DFT results

Formula; Case; Theory; Remark; Thermodynamic charge transition level ε(+2/+1) referenced to the In0.5Ga0.5As valence band maximum [eV]; Thermodynamic charge transition level ε(+1/0) referenced to the In0.5Ga0.5As valence band maximum [eV]
As replacing Ga near the interface between an Al2O3 overlayer and In0.5Ga0.5As(110); 5.0 Å deep in In0.5Ga0.5As at the lower interface 2, In0.5Ga0.5As(110)/Al2O3, 4 As neighbours; HISS; "one site in one model; the same calculation in HSE06 missed its lab check"; 0.24; 0.58